Calculated properties

cubic silicon in Fd-3m, (100) cleavage through a layer of substitutional In on Si sites, indium sheet concentration 1.69/nm², equivalent to 1 in every 4 primitive planar cells, neutral supercell, split at an interlayer distance of 1.36 Å
functional: r²SCAN
remark: on a k-mesh that may miss the band edges
computed bandgap at a rigid opening displacement of 0.25 Å: 0.00 eV
computed bandgap at a rigid opening displacement of 0.45 Å: 0.00 eV
computed bandgap at a rigid opening displacement of 0.65 Å: 0.00 eV
computed bandgap at a rigid opening displacement of 0.9 Å: 0.00 eV
computed bandgap at a rigid opening displacement of 1.4 Å: 0.00 eV
computed bandgap at a rigid opening displacement of 2.2 Å: 0.00 eV

Σ59 (553)[1-10] symmetric tilt grain boundary in diamond-cubic Ge
functional: HSE
remark: from thin grains and few k-points, so it can be tenths of an eV off; may depend on the cell's size
computed band gap E_g: 0.51 eV
highest occupied eigenvalue relative to the bulk VBM: -0.11 eV
lowest unoccupied state relative to the bulk CB minimum: -0.32 eV